Simulation summary

Eu2MgZnAl6 (C222), under biaxial strain of -1.5% in the (100) plane | HISS | average DOS within approximately ±0.2 eV of the Fermi level 0.221 states/eV per atom | spin polarization near EF -2.32 % | largest on-site spin moment 6.992 Bohr magnetons | E(ε) − E(0) 4.412 meV/atom | average in-plane stress (σxx + σyy)/2 (tensile > 0) -2.175 GPa
Cr2B3 (Cmcm), +1.2% shear strain between [100] and [001] | r2SCAN meta-GGA | average DOS within approximately ±0.2 eV of the Fermi level 0.584 states/eV per atom | E(ε) − E(0) 0.822 meV/atom | shear component of the stress tensor 2.835 GPa
LaAlRu2O6 (R3) | DFT (PBEsol) | average DOS within approximately ±0.2 eV of the Fermi level 0.438 states/eV per atom
V4Cr (R-3m), under uniaxial strain of -3% in the [0001] direction, other dimensions fixed | DFT (PBEsol) | average DOS within approximately ±0.2 eV of the Fermi level 1.402 states/eV per atom | E(ε) − E(0) 10.62 meV/atom | uniaxial stress (+ tensile, − compressive) -8.545 GPa
Al3Co4Ag (P3m1) | r2SCAN meta-GGA | average DOS within approximately ±0.2 eV of the Fermi level 0.678 states/eV per atom | spin polarization near EF -53.59 % | largest on-site spin moment 2.015 Bohr magnetons
ZrTa4Mo (Amm2) | WC | average DOS within approximately ±0.2 eV of the Fermi level 1.331 states/eV per atom
Hf6HgBi2 (P-62m), fixed Hf6ZnBi2 cell | HSEsol | average DOS within approximately ±0.2 eV of the Fermi level 0.407 states/eV per atom
Ti2Fe2RhPtAl2 (P-4m2) | HSE06 hybrid DFT (remark: doubtful) | average DOS within approximately ±0.2 eV of the Fermi level 0.170 states/eV per atom | spin polarization near EF 99.67 % | largest on-site spin moment 1.703 Bohr magnetons
Ca2MgAu2 (Immm) | r2SCAN meta-GGA | average DOS within approximately ±0.2 eV of the Fermi level 0.501 states/eV per atom | Hill shear modulus 21.09 GPa | E_VRH 56.00 GPa | Poisson's ratio from the Hill-averaged bulk and shear moduli 0.327 | polycrystalline P-wave velocity 3.479 km s⁻¹ | shear sound speed (polycrystalline) 1.763 km s⁻¹
Bi2S3 (R-3m) | MGGAC (remark: doubtful: the average over energy may be far from the value at the Fermi level itself, and can even change the other way) | average DOS within approximately ±0.2 eV of the Fermi level 0.167 states/eV per atom
MgYRh2Si2 (P-3m1) | DFT-LDA | average DOS within approximately ±0.2 eV of the Fermi level 0.413 states/eV per atom
WGe2 (I4/mmm) | LAK | average DOS within approximately ±0.2 eV of the Fermi level 0.151 states/eV per atom | mean carrier speed at the Fermi energy 4.824 10⁵ m/s
CaPb3 (Pm-3m) | DFT (PBEsol) (remark: doubtful) | average DOS within approximately ±0.2 eV of the Fermi level 0.496 states/eV per atom | mean carrier speed at the Fermi energy 4.919 10⁵ m/s
Pd3S (Cmcm), under uniaxial strain of +3% in the [100] direction, other dimensions fixed | DFT (PBEsol) | average DOS within approximately ±0.2 eV of the Fermi level 0.425 states/eV per atom | E(ε) − E(0) 10.16 meV/atom | uniaxial stress (+ tensile, − compressive) 6.727 GPa
Fe7Pt (I4/mmm) | r2SCAN+rVV10 | average DOS within approximately ±0.2 eV of the Fermi level 0.376 states/eV per atom | spin polarization near EF -33.80 % | largest on-site spin moment 2.951 Bohr magnetons
WIr3Co2 (C2/m), -2.25% uniaxial deformation along [001] | BEEF-vdW | average DOS within approximately ±0.2 eV of the Fermi level 1.104 states/eV per atom | spin polarization near EF -26.05 % | largest on-site spin moment 1.212 Bohr magnetons